Simulation summary

cubic Cm$_{2}$RuH$_{6}$ in Fm$\bar{3}$m by r2SCAN -> site moments (Cm) 6.68 μB, site moments (Ru) 0.09 μB
rhombohedral ThPaO$_{4}$ in R$\bar{3}$m by r2SCAN -> site moments (Pa) 0.72 μB
orthorhombic Sc$_{8}$CoAl$_{2}$ in Immm by r2SCAN -> site moments (Co) -0.67 μB, site moments (Al) -0.05 μB
monoclinic CuZn$_{2}$F$_{6}$ in P2$_{1}$/c by r2SCAN -> site moments (Cu) 0.77 μB
trigonal Ac$_{3}$CoMn$_{2}$O$_{9}$ in P$\bar{3}$m1 by r2SCAN+U -> site moments (Co) 2.41 μB, site moments (Mn) 3.21 μB
monoclinic Ca$_{3}$PaNp$_{2}$N$_{6}$ in C2/m by r2SCAN -> site moments (Pa) 0.14 μB
tetragonal Ni$_{15}$PtAl$_{4}$ in P4/mmm by r2SCAN -> site moments (Pt) 0.37 μB
orthorhombic NiIr$_{3}$Ga$_{3}$ in Cmmm by r2SCAN -> site moments (Ni) 0.61 μB